Computed values

Crystal	Symmetry	Case	Theory	Remark	Result
Zn3AgCu2	P4/mmm	-	HSE06	doubtful: it relaxed to a cell whose proportions differ from the given one's by over 8%	lowest optical phonon at the zone centre (negative if imaginary) 84.21 cm⁻¹
Cl2K	C2/m	-	r2SCAN	-	lowest optical phonon at the zone centre (negative if imaginary) 39.36 cm⁻¹
AgIr7	P4/mmm	biaxial ε_∥ = -1.5%, (110) plane	PBEsol	-	lowest optical phonon at the zone centre (negative if imaginary) 53.45 cm⁻¹
stannite Ag2GeS4Zn	-	-	PBEsol	-	lowest optical phonon at the zone centre (negative if imaginary) 48.83 cm⁻¹
Ag2HgGeS3Se	Cm	-	LDA	-	lowest optical phonon at the zone centre (negative if imaginary) 21.27 cm⁻¹
IK2O6Y	Fm-3m	biaxial ε_∥ = +1%, (001) plane	HSE06	-	lowest optical phonon at the zone centre (negative if imaginary) 112.5 cm⁻¹
Al2CuNi	R3m	-	PET-OMat-S (machine-learned potential)	-	lowest optical phonon at the zone centre (negative if imaginary) 104.1 cm⁻¹
Cu2MgSiSeTe3	Cm	-	SevenNet-l3i5 (machine-learned potential)	-	lowest optical phonon at the zone centre (negative if imaginary) 50.40 cm⁻¹
GaIr	P63/mmc	-	PBEsol	-	lowest optical phonon at the zone centre (negative if imaginary) 124.3 cm⁻¹
GePt2SiZr2	R3m	-	SevenNet-0 (machine-learned potential)	-	lowest optical phonon at the zone centre (negative if imaginary) 45.72 cm⁻¹
ClF2K	R-3m	-	r2SCAN+D4	-	lowest optical phonon at the zone centre (negative if imaginary) 92.20 cm⁻¹; mean electronic relative permittivity 2.050; long-wavelength refractive index (mean over directions) 1.432; birefringence (extraordinary less ordinary index) 0.270
CdZn3Se2STe	Cm	-	r2SCAN	-	lowest optical phonon at the zone centre (negative if imaginary) 54.82 cm⁻¹